## niobium telluride (Nb3Te4) (P6_3/m)
GGA-PBEsol results
mean linear thermal expansion at 300 K in the full quasi-harmonic approximation by PBEsol: 9.1 10⁻⁶/K
share of the other modes' expansion at 300 K that stiffening modes cancel, by PBEsol: 0.0 %